DFT results

According to PBEsol+D3, alpha-BeCl2 in Ibam (+3.6% biaxial strain in the (001) plane, other dimensions held) has a calculated band gap of 6.5 eV. At the DFT (PBEsol) level, a 2D sheet of ordered CrI0.5Br2.5 (+2% biaxial strain in its plane) (remark: doubtful) shows an EA of 4.7 eV. According to vdW-DF-cx, ordered GeSe0.75Te0.25 in Pm (-1% biaxial strain in the (001) plane) has a strain energy per atom of 1.791 meV atom⁻¹ and an average in-plane stress (tensile positive) of -1.099 GPa. At the r2SCAN meta-GGA level, magnesium zinc oxide (Mg2Zn5O7) in R3m shows a formation energy of -2.0 eV atom⁻¹. According to DFT (PBE), tungsten niobium silicide (WNbSi2) in Pmc2_1 has a calculated density of 9.226 g/cm^3, a mean nearest-neighbour (NN) spacing of 2.525 Å, a unit-cell parameter a of 4.131 Å, a length of lattice vector b of 4.840 Å, a c lattice constant of 5.993 Å and a mean bond length between the Nb site and its 7 nearest neighbours of 2.621 Å. According to r2SCAN meta-GGA, strontium aluminum hafnium oxide (SrAl2HfO6) in P4/mmm has a formation energy of -3.2 eV atom⁻¹. According to Tersoff (force field), Si3C in R3m (-3% uniaxial strain along [0001], other dimensions held) (remark: without LO-TO splitting) has a top zone-centre optical mode of 922 1/cm. At the DFT (PBE) level, MnFePtNi intermetallic in Pmmm shows a formation energy of -0.1 eV atom⁻¹. According to PBEsol+SOC, antiperovskite La3AlC (-1.5% biaxial strain in the (001) plane) (remark: doubtful: the k-mesh, or the interpolation on it, may be too coarse) has a mean density of states in a window of roughly ±0.2 eV centred on EF of 0.768 states/eV per atom. According to rigid-ion Morse (force field), ordered ZnSn0.5Ge0.5O3 in R3 (-1.5% biaxial strain in the (10-10) plane) has a strain energy per atom of 5.850 meV atom⁻¹ and an average in-plane stress (tensile positive) of -6.223 GPa. According to MACE-MPA-0 (machine-learned potential), titanium niobium tantalum carbide (TiNb2TaC4) in P2/m (remark: without LO-TO splitting) has a top zone-centre optical mode of 718 1/cm. According to SevenNet-0 (machine-learned potential), fcc Rh has a Voigt–Reuss–Hill shear modulus of 62.71 GPa, a Young's modulus (Voigt–Reuss–Hill average) of 173.8 GPa, an elastic stiffness constant C11 of 300.7 GPa, an elastic stiffness constant C12 of 228.9 GPa and an elastic stiffness constant C44 of 91.04 GPa. Experiment gives Rh (Fm-3m) a shear modulus of 150 GPa (fcc), a Young's modulus of 379.06 GPa (fcc), a C11 of 413 GPa (fcc, 300 K), a C12 of 194 GPa (single crystal) and a C44 of 184 GPa (fcc, 300 K). According to DFT (PBEsol), LiCdPO4 in Pnma (-0.75% uniaxial strain along [100]) has a unit-cell parameter a of 10.68 Å, a length of lattice vector b of 6.306 Å, a c lattice constant of 4.800 Å, a calculated density of 4.403 g/cm^3, a mean nearest-neighbour (NN) spacing of 1.727 Å and a shortest O nearest-neighbour distance of 1.534 Å. At the PBE+U level, RbMnBO3 in P2_13 shows a unit-cell parameter a of 7.241 Å. At the DFT (PBE) level, NiAs-type CrTe shows a formation energy of 0.0 eV atom⁻¹. At the DFT (PBEsol) level, InAl5P6 in Pmm2 (remark: doubtful) shows an electron effective mass of 0.36 m_0. According to rSCAN, palladium nickel germanide (PdNiGe2) in Pmn2_1 has a mean density of states in a window of roughly ±0.2 eV centred on EF of 0.290 states/eV per atom. According to DFT (PBEsol), magnesium sulfide (MgS) in P6_3mc has a unit-cell parameter a of 4.010 Å, a c lattice constant of 12.96 Å, a calculated density of 2.074 g/cm^3, a mean nearest-neighbour (NN) spacing of 2.446 Å, a shortest S nearest-neighbour distance of 2.444 Å and a longest S–neighbour distance in the first coordination sphere of 2.454 Å. As measured, MgS (cubic, Fm-3m) has a density of 2.68 g/cm³ (theoretical density). At the DFT (PBE) level, GaBAsSb in R3m shows a hole conductivity effective mass (directional harmonic mean) of 0.132 m_0, a Voigt–Reuss–Hill shear modulus of 55.35 GPa, a Young's modulus (Voigt–Reuss–Hill average) of 133.0 GPa, an elastic stiffness constant C11 of 155.3 GPa and an elastic stiffness constant C12 of 35.36 GPa. At the PET-MAD-S 1.6 (machine-learned potential) level, ZnSn4SeTe4 in I4mm shows a volume of 30 Å³/atom. At the r2SCAN+rVV10 level, Ca2SrP2O8 in R-3m (+1.2% uniaxial strain along [0001]) shows a calculated band gap of 6.1 eV. At the DFT (PBEsol) level, cesium zirconium iodide (Cs2ZrI6) in Fm-3m (remark: doubtful) shows an electron effective mass of 0.97 m_0. At the MACE-MPA-0 (machine-learned potential) level, stishovite (SiO2) in P42/mnm shows a formation energy of -2.8 eV atom⁻¹. In the lab, SiO2 (P42/mnm) shows a formation enthalpy of -874.4 kJ/mol (stishovite, 298 K). At the DFT-LDA level, cerium iron ruthenium phosphide (CeFeRuP2) in I-4m2 (remark: doubtful) shows a mean density of states in a window of roughly ±0.2 eV centred on EF of 0.985 states/eV per atom. According to PW91, potassium thallium bromide (KTlBr2) in P-3m1 has a calculated band gap of 3.2 eV. According to LDA (VWN), RhAl3 intermetallic in R-3m has a calculated band gap of 0.0 eV. According to DFT (PBE), titanium molybdenum nitride (TiMoN2) in P-6m2 has a total magnetic moment per atom of 0.0 μ_B/atom. According to PET-OMat-S (machine-learned potential), AuSb3 in P4/mmm has a formation energy of 0.1 eV atom⁻¹. At the DFT (PBEsol) level, ordered AlP0.5As0.25Sb0.25 in Pmm2 (+1.5% uniaxial strain along [001]) (remark: without LO-TO splitting) shows a top zone-centre optical mode of 396 1/cm. According to PET-MAD-S 1.6 (machine-learned potential), KNbO3 in P4mm has a min. optical phonon freq. at Γ (imag. as negative) of -122.2 1/cm. According to r2SCAN meta-GGA, zirconium tantalum silicide (ZrTaSi2) in Pmmm has a calculated density of 8.109 g/cm^3, a mean nearest-neighbour (NN) spacing of 2.659 Å, a unit-cell parameter a of 3.734 Å, a length of lattice vector b of 3.785 Å, a c lattice constant of 4.757 Å and a mean bond length between the Ta site and its 12 nearest neighbours of 2.907 Å. At the WC level, cubic HfO2 in Fm-3m (at 3 GPa) shows a calculated minimum direct band gap of 4.056 eV. In experiments on HfO2 (phase not stated) at ambient pressure, the smallest direct gap is 5.9 eV.